First-principles data

## tetragonal CrRh3Pt12 in P4/mmm, No. 123
DFT (r2SCAN) results
Cr–Pt nearest-neighbor distance: 2.75 Å
nearest-neighbour spacing d(Pt–Pt): 2.75 Å
Rh–Pt nearest-neighbor distance: 2.76 Å

## orthorhombic CsAgO2 in Cmcm, No. 63
DFT (r2SCAN) results
Ag–O nearest-neighbor distance: 2.00 Å
Cs–O nearest-neighbor distance: 2.96 Å

## triclinic Ni2Pt3 in P-1, No. 2
DFT (r2SCAN) results
Ni–Pt nearest-neighbor distance: 2.55 Å

## orthorhombic Rb2MnFeSe4 in Fddd, No. 70
r2SCAN+rVV10 results
Fe–Se nearest-neighbor distance: 2.36 Å
Mn–Se nearest-neighbor distance: 2.38 Å
Rb–Se nearest-neighbor distance: 3.54 Å

## tetragonal Sc5Ni4Ag in P4/mmm, No. 123
DFT (r2SCAN) results
Sc–Ni nearest-neighbor distance: 2.71 Å
Sc–Ag nearest-neighbor distance: 2.97 Å

## orthorhombic PaSc2Co2 in Immm, No. 71
DFT (r2SCAN) results
Pa–Co nearest-neighbor distance: 2.42 Å
Sc–Co nearest-neighbor distance: 2.74 Å

## tetragonal LaSc2In3 in P4/mmm, No. 123
DFT (r2SCAN) results
Sc–In nearest-neighbor distance: 3.08 Å
La–In nearest-neighbor distance: 3.42 Å

## triclinic KPu(SO4)2 in P-1, No. 2
DFT (r2SCAN) results
S–O nearest-neighbor distance: 1.46 Å
Pu–O nearest-neighbor distance: 2.43 Å
K–O nearest-neighbor distance: 2.67 Å

## Ca4MgAl2Si3O14 in P1
DFT (r2SCAN) results
Si–O nearest-neighbor distance: 1.60 Å
Al–O nearest-neighbor distance: 1.71 Å
Mg–O nearest-neighbor distance: 1.90 Å
Ca–O nearest-neighbor distance: 2.27 Å

## monoclinic SrGe3Cl8 in Cm, No. 8
r2SCAN+rVV10 results
Ge–Cl nearest-neighbor distance: 2.27 Å
Sr–Cl nearest-neighbor distance: 2.82 Å

## Cd3CoCl8 in R-3m
r2SCAN+U+rVV10 results
Co–Cl nearest-neighbor distance: 2.48 Å
Cd–Cl nearest-neighbor distance: 2.61 Å

## tetragonal NiRh9Ir2 in P4/mmm, No. 123
DFT (r2SCAN) results
Ni–Rh nearest-neighbor distance: 2.65 Å
nearest-neighbour spacing d(Rh–Rh): 2.65 Å
Rh–Ir nearest-neighbor distance: 2.67 Å